DFT results

crystal & functional & result \\
\hline
fcc Au (111) with a trigonal PtSe$_{2}$ (0001) overlayer & r2SCAN+rVV10 & work per unit area to separate the interface into two free surfaces 0.954 J/m^2; shortest nearest-neighbor distance across the interface 2.63 angstrom; V$_{CPD}$ -0.235 eV \\
orthorhombic Rb$_{2}$P$_{3}$ (111) with a monoclinic LaNbO$_{4}$ (22$\bar{1}$) overlayer & r2SCAN+rVV10 & work per unit area to separate the interface into two free surfaces 0.583 J/m^2; shortest nearest-neighbor distance across the interface 2.65 angstrom; dipole potential step across the interface 1.22 eV \\
tetragonal CuInS$_{2}$ (110) with a CsCl-type TlCl (110) overlayer & r2SCAN+rVV10 & work per unit area to separate the interface into two free surfaces 0.554 J/m^2; shortest nearest-neighbor distance across the interface 2.55 angstrom; dipole potential step across the interface -1.02 eV \\
P-1 Fe3Al2Si3(001) on R-3c Al2O3(0001) & r2SCAN+rVV10 & work per unit area to separate the interface into two free surfaces 1.99 J/m^2; shortest nearest-neighbor distance across the interface 1.86 angstrom; dipole potential step across the interface 1.21 eV \\